yttrium copper selenide Y2CuSe [Cmcm], (100)-oriented surface, thickness t = 7.7 Å; HSE06 hybrid DFT; work function 2.83 eV
strontium nickel hydride Sr2NiH5 [I4mm], (100)-oriented surface, thickness t = 10.3 Å; optB88-vdW; work function 1.88 eV